Calculated properties

HSE06 gives Pb substituting for Ga (Pb$_{\mathrm{Ga}}$) (site 3 of 3) in Al$_{3}$Ba$_{2}$Ga$_{4}$Mg (C222) (substitution level 1/12) a density of states within about 0.4 eV of the Fermi level of 0.235 states/eV per atom.
PBEsol gives Ag substituting for Ir in IrPd3Al4 (R3) (1 in 4) a substitution energy of 1.0 eV.
r²SCAN gives a film with its surfaces parallel to the (100) planes of ordered Mn$_{2}$Ga$_{0.5}$Al$_{0.5}$ (approximately 8 Å in thickness, {110}-oriented in the parent tetragonal frame, silicon in place of the outermost aluminum) a net magnetic moment of 2.0 μB/atom.
PBEsol gives a neutral Fe vacancy (V$_{\mathrm{Fe}}$) (site 2 of 4) in Fe$_{8}$Mo$_{3}$Ru (P3m1) (periodic cell with 36 atoms) a density of states within about 0.4 eV of the Fermi level of 1.195 states/eV per atom, a spin polarisation near the Fermi level of 8.52 %, a net spin moment of the cell of 21.86 μB and a largest spin moment on one atom of 1.650 μB.
PBEsol predicts that a neutral Mg antisite on the Au site (Mg$_{\mathrm{Au}}$) in AgAuBaMg (R3m) (32-site supercell, all Δμ = 0 relative to the elemental phases) has a formation energy of 1.4 eV.
HSE06+D3(BJ) gives a two-dimensional structure of S$_{6}$Se$_{2}$Sn$_{3}$Ta (Pm) (2-layer slab) a density of states within about 0.2 eV of the Fermi level of 0.119 states/eV per atom.
PBEsol predicts that a neutral Nb-on-Mo antisite in NbW5Mo2 (I4/mmm) (32-atom cell) has a density of states within about 0.4 eV of the Fermi level of 0.441 states/eV per atom.
r²SCAN gives Se substituting for Bi (site 3 of 3) in Y4SbBi3 (P2/c) (1 in 12) a lattice constant a of 7.670 Å, a lattice constant b of 8.861 Å, a lattice constant c of 7.668 Å, a mean distance from the doped site to its 6 nearest neighbours of 3.092 Å and a change in volume per atom of -1.414 %.